Calculated properties

Task: estimate the HSE06+D3 result for C17Fe5PdO16 [P-1].
Answer: D_calc 2.418 g cm⁻³, average distance from each atom to its closest neighbor 1.264 angstrom, unit-cell edge length a 9.077 angstrom, lattice constant b 9.358 angstrom, length of lattice vector c 15.20 angstrom and mean distance between the palladium site and the 3 closest atoms 2.041 angstrom

Task: estimate the r2SCAN+rVV10 result for Hf4SnSe5Te5 [P3m1].
Answer: D_calc 7.277 g cm⁻³, average distance from each atom to its closest neighbor 2.766 angstrom, unit-cell edge length a 3.877 angstrom, length of lattice vector c 32.70 angstrom and mean distance between the tin site and the 6 closest atoms 2.816 angstrom

Q: What does GGA-PBEsol give for Fe4CoAl5 [P4/mmm]?
A: The D_calc is 6.050 g cm⁻³, the average distance from each atom to its closest neighbor is 2.455 angstrom, the unit-cell edge length a is 2.836 angstrom, the length of lattice vector c is 14.24 angstrom and the mean distance between the cobalt site and the 8 closest atoms is 2.461 angstrom.

Task: estimate the GGA-PBEsol result for Hg4SnS4Te [R3m].
Answer: D_calc 8.781 g cm⁻³, average distance from each atom to its closest neighbor 2.743 angstrom, unit-cell edge length a 3.986 angstrom, length of lattice vector c 48.52 angstrom and mean distance between the mercury site and the 6 closest atoms 2.805 angstrom

Q: What does r²SCAN give for Bi12HfO20 [I23] (under biaxial strain of +1.2% in the (001) plane)?
A: The D_calc is 9.075 g cm⁻³, the average distance from each atom to its closest neighbor is 2.080 angstrom, the shortest Bi–X distance (X in the first shell) is 2.073 angstrom, the distance from Bi to its farthest first-shell neighbor is 2.252 angstrom and the relative change in the (001) interplanar spacing is -0.474 %.

Q: What does r²SCAN give for YCu3B2 [P6/mmm]?
A: The D_calc is 6.979 g cm⁻³, the average distance from each atom to its closest neighbor is 2.303 angstrom, the unit-cell edge length a is 5.050 angstrom, the length of lattice vector c is 3.244 angstrom and the mean distance between the copper site and the 4 closest atoms is 2.181 angstrom.

Q: What does r²SCAN give for FeRu2Co2Pt4 [Cm]?
A: The D_calc is 15.32 g cm⁻³, the average distance from each atom to its closest neighbor is 2.652 angstrom, the unit-cell edge length a is 8.547 angstrom, the lattice constant b is 3.830 angstrom, the length of lattice vector c is 8.072 angstrom and the cell angle beta (conventional cell) is 108.5 deg.

Task: estimate the r²SCAN result for RhNiTi2Al4 [Imm2].
Answer: D_calc 5.284 g cm⁻³, average distance from each atom to its closest neighbor 2.581 angstrom, unit-cell edge length a 5.847 angstrom, lattice constant b 6.123 angstrom, length of lattice vector c 12.82 angstrom and avg. 1NN shell distance (Ti site) 2.775 angstrom

Q: What does GGA-PBEsol give for NiAgMn3 [Cm]?
A: The D_calc is 8.167 g cm⁻³, the average distance from each atom to its closest neighbor is 2.492 angstrom, the unit-cell edge length a is 9.418 angstrom, the lattice constant b is 2.934 angstrom, the length of lattice vector c is 6.608 angstrom and the cell angle beta (conventional cell) is 132.4 deg.

Task: estimate the GGA-PBEsol result for MnFe3Ge4 [R3].
Answer: D_calc 8.631 g cm⁻³, average distance from each atom to its closest neighbor 2.352 angstrom, unit-cell edge length a 6.524 angstrom, length of lattice vector c 8.032 angstrom and mean distance between the germanium site and the 13 closest atoms 2.656 angstrom

Task: estimate the r²SCAN result for D022 vanadium trialuminide.
Answer: D_calc 3.798 g cm⁻³, average distance from each atom to its closest neighbor 2.646 angstrom, unit-cell edge length a 3.742 angstrom, length of lattice vector c 8.235 angstrom and mean distance between the aluminum site and the 12 closest atoms 2.737 angstrom
When it is measured, a = 3.78, c = 8.321 Å (D022).

Task: estimate the GGA-PBEsol result for Pd2Mn [Pnma] (remark: not the ground state).
Answer: D_calc 10.32 g cm⁻³, average distance from each atom to its closest neighbor 2.622 angstrom, unit-cell edge length a 5.371 angstrom, lattice constant b 4.005 angstrom, length of lattice vector c 8.011 angstrom and mean distance between the manganese site and the 12 closest atoms 2.741 angstrom